Simulation summary

## Ir(111) in contact with Mo-terminated CuAl2-type Mo₂B(001)
r²SCAN+rVV10 results
spacing: 2.21 Å